{"formula": "PtRuO4", "sg": "I41md, #109", "xc": "r2SCAN", "ΔEf [eV/atom]": -0.93}
{"formula": "Ta3Ir5", "sg": "Cmmm, #65", "xc": "r2SCAN", "bulk elastic modulus [GPa]": 310}
{"formula": "Cs2GeOSeS", "sg": "C2/m, #12", "xc": "r2SCAN+rVV10", "ΔE(VB1–VB2) [eV]": 0.03}
{"formula": "BaPtOsO6", "sg": "P312, #149", "xc": "r2SCAN", "calculated band gap of the insulating spin channel [eV]": 1.31}
{"formula": "K2Ge(OH)6", "sg": "R-3, #148", "xc": "r2SCAN shifted to the HSE06 gap", "refractive index in the long-wavelength limit": 1.58, "electronic contribution to the dielectric constant": 2.51, "n(589 nm)": 1.60, "long-wavelength birefringence": 0.008, "birefringence (λ = 589 nm)": 0.008, "Abbe's number": 70}
{"formula": "YPt2Ge2", "sg": "P4/nmm, #129", "xc": "r2SCAN", "ρ × λ (worst axis) [×10⁻¹⁶ Ω m²]": 25.6}
{"formula": "5H-CaAlSi", "sg": "P-6m2", "xc": "r2SCAN", "elastic constant C11 [GPa]": 150, "elastic constant C12 [GPa]": 58.0, "elastic constant C13 [GPa]": 24.7, "elastic constant C33 [GPa]": 69.0, "elastic constant C44 [GPa]": 42.4}
{"formula": "MgCuSi2As4", "sg": "I-4", "xc": "r2SCAN", "mean atomic volume [Å^3/atom]": 21.9}